First-principles data

* (100)-oriented Si slab with a 2×1 reconstruction and every dimer atom singly terminated by Cl, one impact of a neutral 50 eV Ar atom, incident at 75° from the normal, on a line that passes 0.97 Å from Cl 1.9 Å above the top and 0.70 Å from Cl 1.9 Å above the top, slab at 0 K, depths below the host's highest atom, negative above it: r2SCAN molecular dynamics (remark: one trajectory, not a mean) rise in potential energy 25.9 fs into the simulation 0.38 eV, rise in potential energy 30.1 fs into the simulation 1.36 eV, rise in potential energy 51.5 fs into the simulation 3.33 eV, rise in potential energy 56.9 fs into the simulation 6.33 eV, rise in potential energy 69.5 fs into the simulation 2.18 eV, rise in potential energy 96.2 fs into the simulation 3.03 eV
* pristine Pt(111), one impact of a neutral 14.3 eV Xe atom, angle to normal: 45°, impact parameters: 0.92 Å and 1.05 Å (two top-layer Pt atoms), slab temperature: 0 K, depth origin: topmost host atom, positive downward: r2SCAN molecular dynamics (remark: one trajectory, not a mean) rise in potential energy 289 fs into the simulation 3.98 eV